Calculated properties

compound; symmetry; theory; result
K₄IO₆; R3̄c; r²SCAN; "minimum I–O interatomic distance 1.89 Å; minimum K–O interatomic distance 2.66 Å"
K₂CaCu₂Br₆; C2/m; r2SCAN+rVV10; "minimum Cu–Br interatomic distance 2.35 Å; minimum Ca–Br interatomic distance 2.86 Å; minimum K–Br interatomic distance 3.23 Å"
VAgZn₂; P4/mmm; r²SCAN; "minimum V–Zn interatomic distance 2.73 Å; smallest silver–silver separation d_min 2.74 Å"
RbCuZrTeSe₂; Cmcm; r2SCAN+rVV10; "minimum Cu–Se interatomic distance 2.41 Å; minimum Cu–Te interatomic distance 2.59 Å; minimum Zr–Se interatomic distance 2.72 Å; minimum Rb–Se interatomic distance 3.42 Å"